formula & case & method & remark & activation energy of the vacancy hop relative to that of Ni itself (difference in barriers minus vacancy binding) [eV] \\
\hline
Si on Ni's site in amorphous Ni55W45 & mean over sites & RPBE on r2SCAN geometries & the same calculation in r2SCAN missed its lab check; a learned potential made the glass; only 2 sites gave a value; sites were chosen for an easy hop of the host's atom & -0.01 \\